First-principles data

Task: estimate the PBE0-D3(BJ)//ωB97X-D3(BJ) result for the gas-phase dissociative electron attachment e⁻ + Si2H5(NiPr2) → SiH3SiHN(CH(CH3)2)2 + H⁻ (parent molecule: (diisopropylamino)disilane) (remark: not checked against measurements).
Answer: thermochemical threshold energy at 0 K 2.83 eV

Q: What does r2SCAN-D4//ωB97X-D3(BJ) give for the RhF2⁺ + O + 2e⁻ channel in electron ionization of gaseous RhOF2 (remark: not checked against measurements)?
A: The thermochemical threshold energy at 0 K is 14.29 eV.

Q: What does r2SCAN-D4//ωB97X-D3(BJ) give for the reaction CoCl2(AsH3)(g) + e⁻ → CoCl2(g) + AsH3⁺(g) + 2e⁻ (remark: not checked against measurements)?
A: The thermochemical threshold energy at 0 K is 10.31 eV.

Task: estimate the r2SCAN-D4//ωB97X-D3(BJ) result for the gas-phase dissociative electron attachment e⁻ + TaO(OMe)3 → Ta(OMe)3 + O⁻ (remark: not checked against measurements).
Answer: thermochemical threshold energy at 0 K 6.68 eV